Simulation summary

BeZn2S3 (space group Imm2) by DFT-LDA => formation energy -1.00 eV/atom
TaAlSeCl4 (space group C2) by r2SCAN+SOC => formation energy -1.08 eV/atom
KRbGeAs2 (space group Ima2) by rSCAN (remark: doubtful: it includes the strain energy of another functional's geometry) => formation energy -0.50 eV/atom
TiAgCl6 (space group P-1) by SevenNet-l3i5 (machine-learned potential) => formation energy -1.10 eV/atom
TaNb2C3 (space group P4/nmm) by HSE (remark: doubtful: it includes the strain energy of another functional's geometry) => formation energy -0.72 eV/atom
HfTi2Mg (space group P4/mmm) by PET-MAD-S 1.6 (machine-learned potential) => formation energy 0.22 eV/atom
W2TiMoTe8 (space group Pmm2) by MS-B86bl (remark: doubtful: it includes the strain energy of another functional's geometry) => formation energy -0.23 eV/atom
ZrNbTa2Ge2 (space group P4mm) by DFT-LDA => formation energy -0.53 eV/atom
MgCd3Hg2S6 (space group P3m1) by HSE => formation energy -0.74 eV/atom
Bi3SbSe2Te4 (space group R3m) by r2SCAN+D3(BJ) => formation energy -0.27 eV/atom
MgSn5 (space group Cmmm) by r²SCAN => formation energy 0.14 eV/atom
Ta2VSiC4 (space group P3m1) by SCAN (remark: doubtful: it includes the strain energy of another functional's geometry) => formation energy 0.01 eV/atom
TiIrCdAl (space group F-43m) by GGA-PBEsol => formation energy -0.44 eV/atom
Ga2Al2TeS3Se2 (space group P1) by rev-vdW-DF2 (remark: doubtful: it includes the strain energy of another functional's geometry) => formation energy -0.76 eV/atom
α-AlF3 (space group R-3c) by r²SCAN => formation energy -3.90 eV/atom; vs measured: formation enthalpy = -1504 kJ/mol (298 K)
In3AlN3P (space group Cm) by r²SCAN => formation energy -0.34 eV/atom
BaMgC4 (space group Cmmm) by r²SCAN => formation energy 0.19 eV/atom
CdGeN2 (space group R3m) by PET-OMat-S (machine-learned potential) (remark: doubtful: it includes the strain energy of another functional's geometry) => formation energy 0.28 eV/atom
Zr2MgAl (space group Pmmm) by SevenNet-0 (machine-learned potential) (remark: doubtful: it relaxed to a cell whose proportions differ from the given one's by over 8%) => formation energy -0.20 eV/atom
AuInTe2 (space group I-42d) by LAK => formation energy -0.38 eV/atom
LaAuAl3 (space group I4mm) by BLYP => formation energy -0.73 eV/atom
V3CrMo (space group Cmcm) by PET-OMat-S (machine-learned potential) => formation energy -0.07 eV/atom
BeCd3S2Te2 (space group Fmm2) by r²SCAN => formation energy -0.67 eV/atom
AuCu3Hg4 (space group P4/mmm) by GGA-PBEsol => formation energy 0.12 eV/atom
Hf2CS (space group R3m) by RPA@r2SCAN => formation energy -1.47 eV/atom
Sr2InBiO6 (space group C2/m) by r²SCAN => formation energy -2.14 eV/atom
ScZrV2P2 (space group I4mm) by OFR2 => formation energy -1.15 eV/atom
HfS2 (space group P21/c) by r²SCAN => formation energy -1.73 eV/atom
Mo3Si2 (space group P4/mbm) by DFT-LDA => formation energy -0.31 eV/atom
ZrIrAuZn (space group I-4m2) by DFT-LDA => formation energy -0.54 eV/atom
Rb6Te2SeS (space group P3) by LDA+SOC (remark: doubtful: it includes the strain energy of another functional's geometry) => formation energy -1.01 eV/atom
BaLaNi2Bi2 (space group P-3m1) by r²SCAN => formation energy -0.62 eV/atom